With r²SCAN+rVV10, we obtain for the reaction H2 → H* + H* (dissociative adsorption) on uncovered GaN(10-10) surface (A = 0.99 nm² per surface cell) a bond distance of the new H-N bond in the product state of 1.02 Å and a bond distance of the new H-Ga bond in the product state of 1.57 Å.